Within DFT (r2SCAN), SmCo2Al3 [P6/mmm] (+1% biaxial strain in the (0001) plane) is found to have a largest local magnetic moment (spin contribution) of 5.296 μB.